Q: What does ωB97X-D3(BJ) give for the gas-phase oxidative addition CoH(PF3)3 + H2 → CoH3(PF3)3?
A: The transition-state entropy at 298 K and 1 bar (relative to the separated reactants, singlet path, step 2 of 2) is -122.3 J/(mol K) and the zero-point contribution to the transition-state enthalpy (relative to the separated reactants, singlet path, step 2 of 2) is 13.0 kJ/mol.

Task: estimate the ωB97X-D3(BJ) result for the gas-phase reaction PtF₆ + CH₃OH → Pt(CH₃O)F₅ + HF.
Answer: transition-state entropy at 298 K and 1 bar (relative to the separated reactants, triplet path, step 1 of 2) -94.3 J/(mol K) and zero-point contribution to the transition-state enthalpy (relative to the separated reactants, triplet path, step 1 of 2) -12.1 kJ/mol